HfMnRhFe (space group F-43m) by OFR2 -> average volume per atom 14.2 Å^3/atom